Computed values

At the DFT-PBE level, CrFe3 (C2/m) shows a net magnetization of 0.00 μ_B/atom.